- m-ZrO2, V_{O}–H_{i} complex, charge -2, spin 1/2, on the O site with 4 Zr at a mean 2.21 Å, about C1 symmetry, nucleus: Zr with 6 O at 2.11 to 2.29 Å, with the most spin: PBEsol on HSE06 geometries (remark: not checked against measurements) e²qQ/h (⁹¹Zr) -28.9 MHz
- HfZrO4 (Pc), La on Hf's site, polar orthorhombic phase, Hf and Zr in alternate (001) planes, charge 0, spin 1/2, about C1 symmetry, nucleus: Zr with 7 O at 2.05 to 2.23 Å, 3.18 Å from the atom with the most spin: PBEsol on HSE06 geometries (remark: a lower, rearranged state exists; the defect's images may have set the spin's place) e²qQ/h (⁹¹Zr) 18.0 MHz, net spin within the atom's Voronoi cell -0.005 electrons
- ZrSiO4 (I41/amd), N on O's site, charge 0, spin 1/2, about Cs symmetry, nucleus: Zr with 7 O at 2.12 to 2.30 Å and 1 N at 2.19 Å, 2.19 Å from the atom with the most spin: r2SCAN on HSE06 geometries e²qQ/h (⁹¹Zr) -28.3 MHz, net spin within the atom's Voronoi cell -0.006 electrons